{"compound": "CaTi2In2Ga2", "space_group": "Imm2, #44", "method": "r2SCAN+SOC", "energy of formation [eV per atom]": -0.39}
{"compound": "Mg2CuAlSe4", "space_group": "I-42m, #121", "system": "Zn_Mg, 1/8 substitution", "method": "r2SCAN", "substitution energy [eV]": 1.22}